[PBEsol on HSE06 geometries] ordered Hf₀.₅Zr₀.₅O₂ (Pc, no. 7), complex of a substitutional La impurity at the Hf site and a substitutional Si impurity at the Hf site, polar orthorhombic phase, Hf and Zr in alternate (001) planes, charge 0, spin 1/2, about C1 symmetry, nucleus: O with 2 Hf at 2.07 to 2.12 Å and 1 Zr at 2.14 Å, 2.55 Å from the atom with the most spin (remark: a lower, rearranged state exists): isotropic ¹⁷O hyperfine coupling a = -7.44 MHz, axial ¹⁷O hyperfine coupling b (A∥ = a + 2b) = -13.4 MHz, quadrupole coupling eQVzz/h of ¹⁷O = 1.06 MHz, net spin on the atom (in its Voronoi cell) = 0.085 electrons
[r²SCAN] non-crystalline In–Ga–Zn oxide with [In]:[Ga]:[Zn] = 5:1:6, O atom (bonded to 1 Ga and 2 Zn; 3.33 Å from the defect) at interstitial H (charge +1; as a hydroxyl; nearest metals In at 2.5 Å, In at 2.6 Å, In at 2.7 Å, Ga at 2.7 Å and Zn at 3.0 Å) (remark: such values missed their lab check; a learned potential made the glass): quadrupole coupling C_Q of ¹⁷O = 5.35 MHz, field-gradient asymmetry η = 0.34
[LDA] Mg,Ta-codoped polar orthorhombic HfO₂ (Pca2₁) with 3.12% Mg and 6.25% Ta on the cation sites, 0 GPa, Hf₂₉Ta₂MgO₆₄ quasirandom supercell, single configuration, single domain, 1-axis on the long axis, 3-axis on the polarization vector as defined from cubic fluorite (remark: not checked against measurements): elastic constant C11 = 420 GPa, elastic constant C22 = 412 GPa, elastic constant C33 = 397 GPa, elastic constant C23 = 136 GPa, elastic constant C13 = 129 GPa, elastic constant C12 = 167 GPa
[RPBE//r²SCAN+rVV10] bulk Fe (Im-3m), etch reaction Fe(s) + 2 HCl(g) + 2 PMe3(g) → FeCl2(PMe3)2(g) + H2(g) (remark: only r2SCAN+rVV10 has a lab check's verdict): overall reaction energy per atom removed = -1.40 eV